Calculated properties

## ligand-exchange pathway from RhH2Cl + SiH4 to RhH3 + SiH3Cl in the gas phase
ωB97X-D3(BJ) results
S(products) − S(reactants) at 298 K and 1 bar: -0.3 J/(mol K)
change in zero-point energy on reaction: 0.0 kJ mol⁻¹